First-principles data

When the gas-phase ion-pair formation e⁻ + HfMeF3 → HfMeF2⁺ + F⁻ + e⁻ is calculated with r²SCAN-D4//ωB97X-D3(BJ) (remark: not checked against measurements), the thermodynamic threshold energy at 0 K is 11.09 eV.
When the gas-phase dissociation Te(OMe)⁺ → Te + OCH3⁺ (rearranged) is calculated with ωB97M-V//ωB97X-D3(BJ) (remark: not checked against measurements), the reaction energy for dissociation at 0 K is 0.89 eV.
We ran PBE0-D3(BJ)//ωB97X-D3(BJ) on gaseous Mo(cod)(CO)⁻ (doublet, anion of: carbonyl(1,5-cyclooctadiene)molybdenum) and found that its quartet–doublet electronic energy gap (E_Q − E_D) is 0.36 eV.
When C substituting for O (C_O) in α-quartz silica (charge 0, spin 1, about C1 symmetry, nucleus: Si with 3 O at 1.61 to 1.62 Å and 1 C at 1.79 Å, 1.79 Å from the atom with the most spin, the higher in isotropic coupling's size of 2 such) is calculated with DFT-HSE06 (remark: the isotropic part lacks core polarization), the smallest-magnitude principal value of the ²⁹Si hyperfine tensor is 27.7 MHz, the ²⁹Si hyperfine parameter A_2 (principal values ordered by magnitude) is 30.6 MHz and the silicon-29 hyperfine interaction along the principal axis of strongest coupling is 34.6 MHz.
When V_O near the interfaces of a HfO2/SiO2 bilayer on Si(001) (2.6 Å into the amorphous SiO2 from interface 1, the upper (001) face of Si against SiO2, total charge 0, reaction: among the atoms of Si-Si + HF, a step that breaks F-H and forms Hf-O, O-Hf, Si-H and Si-F) is calculated with DFT-r2SCAN (remark: one path at one site in one model; a more direct path may be much lower; not checked against measurements), the reverse barrier is 4.45 eV.
When a (001)-oriented SrRuO3/P4mm-PbTiO3/SrRuO3 heterostructure with RuO2-terminated electrodes under short-circuit boundary conditions (film: 17 cation layers, termination: PbO, biaxial strain: -2%, electrodes: SrRuO3 (cubic perovskite) strained to the film, model: abrupt single-domain) is calculated with PBEsol with a finer k-mesh on r²SCAN+rVV10 geometries (remark: the same calculation in HSE06 missed its lab check; sensitive to spin; carriers spilled into the film in r2SCAN+rVV10, so barriers and fields reflect a pinned band edge, not the interface), the Φ_n (P pointing away from the interface) is 1.19 eV, the electron injection barrier at the electrode to which the polarization points is -0.24 eV, the p-type Schottky barrier with polarisation pointing away from the interface is 0.51 eV and the Schottky barrier for holes Φ_Bp (P toward the contact) is 1.93 eV.
We ran r²SCAN-D4//ωB97X-D3(BJ) on the gas-phase dissociative ionization e⁻ + Si(NH2)(NMe2)3 → Si(NH2)(NMe2)2 + NMe2⁺ + 2 e⁻ (remark: not checked against measurements; a ground state's spin is unsure; the ion is taken intact, though it has a lower isomer) and found that its thermodynamic threshold energy at 0 K is 12.44 eV.
We ran DFT-HSE06 on orthorhombic GaPd2Y (Pnma, orthorhombic) (structure relaxed with r2SCAN, axes chosen so that a > b > c) and found that its specific Sharvin conductance, (001) plane is 0.371 ×10¹⁵ S/m², its specific Sharvin conductance, (100) plane is 0.401 ×10¹⁵ S/m², its specific Sharvin conductance, (010) plane is 0.569 ×10¹⁵ S/m², its specific Sharvin conductance, (110) plane is 0.510 ×10¹⁵ S/m², its specific Sharvin conductance, (101) plane is 0.385 ×10¹⁵ S/m² and its specific Sharvin conductance, (011) plane is 0.466 ×10¹⁵ S/m².
We ran ωB97M-V//ωB97X-D3(BJ) on dissociative electron attachment to gas-phase SnH3(SiH3) producing SnH3⁻ and SiH3 (remark: not checked against measurements) and found that its thermodynamic threshold energy at 0 K is 0.99 eV.
We ran r²SCAN+rVV10 on an orthorhombic (Pca2_1) Hf0.5Zr0.5O2(001) ferroelectric capacitor with W(110) electrodes at zero bias (8 cation planes thick, ordered alloy, bcc W strained to fit the film, abrupt single-domain model, polarization counted from cubic fluorite, with 1/6 O removed for each outermost cation at its top interface, polarized toward the top interface, at the interface that the polarization points toward) (remark: not checked against measurements) and found that its N_contacts/A for Hf(film)–W(electrode) is 15.1 per nm², its d_min(Hf_film–W_electrode) is 2.79 Å and its interatomic distance averaged over Hf(film)···W(electrode) contacts is 3.27 Å.
We ran ωB97M-V/SMD//B3LYP-D4 with no outer waters on [Sn(HPO4)(H2O)3] dissolved in water (distorted seesaw, singlet, ligand bound by 1 phosphoryl O, protonated at phosphoryl O; ligand, in any protonation state: phosphate) and found that its Wiberg bond order from Sn to the ligand's phosphoryl O is 0.53, its Sn–O_w Wiberg bond index (min) is 0.23 and its max Wiberg BO for Sn–aqua bonds is 0.36.
When a Zn atom (neighbours O at 1.93, 1.97, 2.03 and 2.05 Å; nearest metal Zn at 2.99 Å) in low-density amorphous InGaZnO4 (4.75 g/cm³) (quenched, defect-free, sample ID 1) is calculated with HSE06 ΔSCF on r²SCAN geometries (remark: not checked against measurements; a learned potential made the glass), the Zn 2p binding energy relative to the average for zinc in the defect-free film is -0.54 eV.